Q: What does MACE-MPA-0 (machine-learned potential) give for La3ScS (#221)?
A: The average volume per atom is 34 Å^3/atom.